Compound & Method & Remark & Result \\
\hline
one Cu atom adsorbed on two Pt monolayers grown pseudomorphically on Ru(0001) & transition-state theory on RPBE with r2SCAN+rVV10's prefactor & not checked against measurements; the added element's arrangement is assumed; only a scale, as the barrier is under 3 kT & rate per path of hopping in the easiest direction (400 °C) 2.3e+11 s⁻¹ \\
a single W adatom on W(110) with Ni in a quarter of its top layer & transition-state theory on r2SCAN+rVV10 & not checked against measurements; the added element's arrangement is assumed & rate per path of hopping in the easiest direction (25 °C) 9.9e-15 s⁻¹; rate per path of hopping in the easiest direction (100 °C) 2e-09 s⁻¹; rate per path of hopping in the easiest direction (250 °C) 0.0023 s⁻¹; rate per path of hopping in the easiest direction (400 °C) 5.3 s⁻¹ \\
a single Rh adatom on bare TiN(111), ending in Ti & transition-state theory on rev-vdW-DF2 & the same calculation in r2SCAN+rVV10 missed its lab check on barriers; the program warned about an electronic state & rate per path of hopping in the easiest direction (25 °C) 5.1e+08 s⁻¹; rate per path of hopping in the easiest direction (100 °C) 2.6e+09 s⁻¹; rate per path of hopping in the easiest direction (250 °C) 1.7e+10 s⁻¹; rate per path of hopping in the easiest direction (400 °C) 4.7e+10 s⁻¹ \\
isolated Mo adatom on Mo(110) with 0.25 ML of Pt substituted into the surface layer & transition-state theory on r2SCAN+rVV10 & not checked against measurements; the added element's arrangement is assumed & rate per path of hopping in the easiest direction (25 °C) 8.1e-05 s⁻¹; rate per path of hopping in the easiest direction (100 °C) 0.17 s⁻¹; rate per path of hopping in the easiest direction (250 °C) 990 s⁻¹; rate per path of hopping in the easiest direction (400 °C) 120000 s⁻¹ \\
a single Ru adatom on Co(0001) with Si in a quarter of its top layer & transition-state theory on RPBE & not checked against measurements; the added element's arrangement is assumed & rate per path of hopping in the easiest direction (25 °C) 500000 s⁻¹; rate per path of hopping in the easiest direction (100 °C) 1.2e+07 s⁻¹; rate per path of hopping in the easiest direction (250 °C) 4.3e+08 s⁻¹; rate per path of hopping in the easiest direction (400 °C) 3.2e+09 s⁻¹ \\
lone Cu adatom on the Pd-alloyed Ta(110) surface, with Pd in 25% of top-layer sites & transition-state theory on r2SCAN+rVV10 & not checked against measurements; the added element's arrangement is assumed & rate per path of hopping in the easiest direction (25 °C) 150000 s⁻¹; rate per path of hopping in the easiest direction (100 °C) 4.1e+06 s⁻¹; rate per path of hopping in the easiest direction (250 °C) 1.8e+08 s⁻¹; rate per path of hopping in the easiest direction (400 °C) 1.4e+09 s⁻¹ \\
one Cu adatom on H/Ge(100)-(2×1) with H–Ge–Ge–H dimers & transition-state theory on rev-vdW-DF2 with r2SCAN+rVV10's prefactor & the same calculation in r2SCAN+rVV10 missed its lab check on barriers; the adatom is metastable, as it's lower once it enters or rearranges the surface; the prefactor is assumed, and may be tenfold off; only a scale, as the barrier is under 3 kT & rate per path of hopping in the easiest direction (25 °C) 1.4e+11 s⁻¹; rate per path of hopping in the easiest direction (100 °C) 2.4e+11 s⁻¹; rate per path of hopping in the easiest direction (250 °C) 4.3e+11 s⁻¹; rate per path of hopping in the easiest direction (400 °C) 5.9e+11 s⁻¹ \\
single Cu adatom on bare wurtzite ZnO(10-10) & transition-state theory on HSE06//r2SCAN+rVV10 with r2SCAN+rVV10's prefactor & the same calculation in r2SCAN+rVV10 missed its lab check on barriers & rate per path of hopping in the easiest direction (25 °C) 300000 s⁻¹; rate per path of hopping in the easiest direction (100 °C) 8e+06 s⁻¹; rate per path of hopping in the easiest direction (250 °C) 3.3e+08 s⁻¹; rate per path of hopping in the easiest direction (400 °C) 2.6e+09 s⁻¹ \\
a single Co adatom on Pt(111) & transition-state theory on RPBE with r2SCAN+rVV10's prefactor & the same calculation in r2SCAN+rVV10 missed its lab check on barriers & rate per path of hopping in the easiest direction (25 °C) 6.5e+08 s⁻¹; rate per path of hopping in the easiest direction (100 °C) 2.8e+09 s⁻¹; rate per path of hopping in the easiest direction (250 °C) 1.5e+10 s⁻¹; rate per path of hopping in the easiest direction (400 °C) 3.7e+10 s⁻¹ \\
a single Au adatom on monolayer WSe2 & transition-state theory on PBEsol & the same calculation in r2SCAN+rVV10 missed its lab check on barriers; the prefactor is assumed, and may be tenfold off; only a scale, as the barrier is under 3 kT & rate per path of hopping in the easiest direction (250 °C) 1.1e+12 s⁻¹; rate per path of hopping in the easiest direction (400 °C) 2.4e+12 s⁻¹ \\
Al adatom on Ag(111) & transition-state theory on PBEsol with r2SCAN+rVV10's prefactor & the same calculation in r2SCAN+rVV10 missed its lab check on barriers; only a scale, as the barrier is under 3 kT & rate per path of hopping in the easiest direction (25 °C) 1.5e+11 s⁻¹; rate per path of hopping in the easiest direction (100 °C) 2.7e+11 s⁻¹; rate per path of hopping in the easiest direction (250 °C) 5.1e+11 s⁻¹; rate per path of hopping in the easiest direction (400 °C) 7.3e+11 s⁻¹ \\
lone Mo adatom on the Si-alloyed Cu(111) surface, with Si in 25% of top-layer sites & transition-state theory on RPBE with r2SCAN+rVV10's prefactor & not checked against measurements; functionals disagree on its spin; the added element's arrangement is assumed & rate per path of hopping in the easiest direction (25 °C) 540 s⁻¹; rate per path of hopping in the easiest direction (100 °C) 46000 s⁻¹; rate per path of hopping in the easiest direction (250 °C) 7.3e+06 s⁻¹; rate per path of hopping in the easiest direction (400 °C) 1.2e+08 s⁻¹ \\